Computed values

perovskite polymorph of SrTiO3, (001) film at -2% biaxial strain, space group I4cm | DFT (PBEsol) (remark: not checked against measurements) | lowest zone-center optical phonon (20-atom cell, no LO-TO splitting) 89 cm-1 | highest zone-center optical phonon (20-atom cell, no LO-TO splitting) 836 cm-1